First-principles data

r²SCAN+rVV10 predicts that Sn substituting for Pb in YCuPbS3 (Pnma) (1 in every 8 substituted) (remark: doubtful: it includes the strain energy of another functional's geometry) has an energy of substitution of 0.64 eV.